Computed values

Calculations on B2 RuGa (+0.75% (001) biaxial strain) with r²SCAN yield a D(E) averaged from about 0.2 eV below to about 0.2 eV above E_F of 0.847 states/eV per atom, an average Fermi velocity of 5.044 10⁵ m/s, a ΔE vs. the undeformed cell of 1.415 meV atom⁻¹ and a ⟨σ_∥⟩ (tension positive) of 2.319 GPa. Calculations on La4AsTe3 (space group Cmmm) with r²SCAN yield a D(E) averaged from about 0.2 eV below to about 0.2 eV above E_F of 0.504 states/eV per atom. Calculations on SrYMg4Pt2 (space group Amm2) ([100] axis strained uniaxially by -1%) with BEEF-vdW yield a D(E) averaged from about 0.2 eV below to about 0.2 eV above E_F of 0.600 states/eV per atom. With PBEsol, we obtain for NpMn2Ge2 (space group I4/mmm) (remark: not the ground state) a D(E) averaged from about 0.2 eV below to about 0.2 eV above E_F of 1.914 states/eV per atom, a spin polarization around the Fermi energy of 75.97 % and a largest single-site spin moment (m_max) of 3.302 μB. Calculations on TiNbSi4 (space group F222) ([010] axis strained uniaxially by -2.4%) with LDA yield a D(E) averaged from about 0.2 eV below to about 0.2 eV above E_F of 0.257 states/eV per atom. Calculations on Y2Ni4AlSi3 (space group P-4m2) with vdW-DF-C09 yield a D(E) averaged from about 0.2 eV below to about 0.2 eV above E_F of 0.547 states/eV per atom. Calculations on NpCuPO (space group P4/nmm) (+2.4% uniaxial strain along [001], other dimensions held) with PBEsol+SOC yield a D(E) averaged from about 0.2 eV below to about 0.2 eV above E_F of 1.285 states/eV per atom, a largest single-site spin moment (m_max) of 2.818 μB and a largest orbital moment magnitude on any atom of 2.393 μB. With PBEsol, we obtain for Co7Pt (space group P-6m2) a D(E) averaged from about 0.2 eV below to about 0.2 eV above E_F of 0.836 states/eV per atom, a spin polarization around the Fermi energy of -60.15 % and a largest single-site spin moment (m_max) of 1.675 μB. Calculations on MgZnIn2 (space group R-3m) with LDA (remark: doubtful: the k-mesh, or the interpolation on it, may be too coarse) yield a D(E) averaged from about 0.2 eV below to about 0.2 eV above E_F of 0.335 states/eV per atom. With AM05, we obtain for Cu5Sn (space group Cmmm) a D(E) averaged from about 0.2 eV below to about 0.2 eV above E_F of 0.281 states/eV per atom. Calculations on NbAg4 (space group I4/m) with PBEsol yield a D(E) averaged from about 0.2 eV below to about 0.2 eV above E_F of 0.977 states/eV per atom, a Voigt–Reuss–Hill shear modulus of 37.62 GPa, a Young's modulus (Voigt–Reuss–Hill average) of 103.7 GPa, a single-crystal elastic constant C11 of 179.5 GPa, a single-crystal elastic constant C12 of 118.6 GPa and a single-crystal elastic constant C13 of 127.8 GPa. With HSE06, we obtain for Zr6AlSnC2 (space group Fm-3m) (fixed Ti6AlSnC2 cell) a D(E) averaged from about 0.2 eV below to about 0.2 eV above E_F of 0.283 states/eV per atom.